formula; system; method; remark; C_Q(¹⁷O) [MHz]
amorphous Ga-Zn mixed oxide with a molar Ga-to-Zn ratio of 2:1; "O atom (bonded to 2 Ga and 2 Zn; 3.84 Å from the defect) at an O vacancy holding two H (charge +2; as one H on metal and a hydroxyl; the missing O was bonded to 3 Ga; nearest metals Ga at 1.6 Å, Ga at 2.0 Å, Ga at 2.3 Å, Zn at 3.1 Å and Ga at 3.2 Å)"; LAK on r2SCAN geometries; "such values missed their lab check; a learned potential made the glass"; -2.24